Calculated properties

Compound	Symmetry	Functional	Surface energy σ [J/m²]
Na2LiNbO4(021) surface	P2/c	r²SCAN	0.7